First-principles data

| compound | space group | system | theory | remark | result |
|---|---|---|---|---|---|
| Co₅Al₅Ga intermetallic | Imm2, No. 44 | - | MACE-MPA-0 (machine-learned potential) | - | G_VRH 96.26 GPa; Young's modulus E in the Hill approximation 241.5 GPa; maximum zone-centre phonon frequency ω_max of the modelled cell 360.4 cm-1; ΔH_mix relative to Co₅Ga₆ (Immm) and Co₅Al₆ (Immm) -5.803 meV per atom; Poisson's ratio (Hill) 0.254; longitudinal acoustic velocity (polycrystalline average) 6.945 km/s |
| Hf₂NiAsP(101̄0) surface | P6₃/mmc, No. 194 | 13.0 Å film | DFT (LDA) | - | mean density of states in a window of roughly ±0.2 eV centred on EF 0.353 states/eV per atom |
| GaAl₄P₂As₃(100) surface | Imm2, No. 44 | 4.0 Å film | DFT (PBEsol) | - | conduction band minimum below the vacuum level 3.8 eV |
| MnP-type WP | Pnma, No. 62 | Bi_P center, 1 in 16 | r2SCAN+D3(BJ) | - | substitution energy E_sub 4.4 eV |
| CsLiCl₂ (cesium lithium chloride) | P4/nmm, No. 129 | Se_Cl center (6-fold site), 1 in 16 | DFT (PBEsol) | - | cell spin magnetic moment 1 μB; largest on-site spin moment 0.564 μB |
| Sc₈As₃Te₄S | R3̄m, No. 166 | Te_As⁰ center, 32-atom cell | hybrid DFT (HSE06) | - | mean density of states in a window of roughly ±0.4 eV centred on EF 0.371 states/eV per atom |
| LaPtPdGa₂ intermetallic | Cmme, No. 67 | - | DFT (r2SCAN) | - | cell length a 6.018 Å; unit-cell edge length b 6.546 Å; c-axis length 9.938 Å |
| In₅Ga₂P₄As₃ | Cm, No. 8 | V_As⁰ center (next to 1 Ga and 3 In), 42-atom cell, from the pure elements | DFT (r2SCAN) | doubtful | formation enthalpy 2.8 eV |
| RbHgGaF₆ (rubidium mercury gallium fluoride) | P312, No. 149 | Heᵢ⁰ center, 27-atom cell | DFT (r2SCAN) | - | largest host-atom relaxation distance 0.051 Å |
| Ti₄Nb₄Zn intermetallic | I4/mmm, No. 139 | (100) face, 4.7 Å film | hybrid DFT (HSE06) | - | theoretical band gap Eg 0.0 eV |
| Co₂AuTe₄ (cobalt gold telluride) | I4₁/amd, No. 141 | Se_Te center, 1 in 16 | DFT (PBEsol) | - | substitution energy E_sub 0.0 eV |
| HfTiN (hafnium titanium nitride) | C2/m, No. 12 | - | SevenNet-l3i5 (machine-learned potential) | - | G_VRH 58.11 GPa; Young's modulus E in the Hill approximation 156.0 GPa; Poisson's ratio (Hill) 0.342; longitudinal acoustic velocity (polycrystalline average) 5.082 km/s; aggregate shear-wave velocity VS 2.489 km/s; elastic-constant Debye temperature TD 343.8 K |
| CuGe3As4 | Pmn21 | (110) surface, 10.4 Å film | r2SCAN+D3(BJ)-ATM | - | conduction band minimum below the vacuum level 4.6 eV |
| InGa₂Al₃P₆ (indium gallium aluminum phosphide) | C2, No. 5 | (100) face, 17.6 Å film | r2SCAN+D4 | doubtful: it includes the strain energy of another functional's geometry | surface energy per unit area 1.1 J m⁻² |
| Pb₃Sn₂HgTe₆ (lead tin mercury telluride) | Pm, No. 6 | Hᵢ⁰ center, 24-atom cell | HSE12 | - | mean density of states in a window of roughly ±0.4 eV centred on EF 0.164 states/eV per atom |
| Rb2KNb3O9 | P3m1 | - | CAM-B3LYP | doubtful: it includes the strain energy of another functional's geometry | ΔH_mix relative to KNbO₃ (R3m) and RbNbO₃ (R3m) 2.705 meV per atom |